First-principles data

At the ωB97M-V/SMD//B3LYP-D4 with no outer waters level, [Co(C6H6NO6)(H2O)2]- in aqueous media (distorted octahedral, quartet, ligand bound by 1 amine N and 3 carboxyl O; ligand, in any protonation state: nitrilotriacetate) shows a partial charge on Co from IAO population analysis of 1.38 e, an intrinsic atomic orbital charge on the nitrilotriacetate ligand of -2.52 e, a mean net charge per inner-sphere water molecule in the intrinsic atomic orbital basis of 0.07 e, a maximum hydrogen IAO charge of 0.433 e and a net spin population (α − β) on Co of 2.76.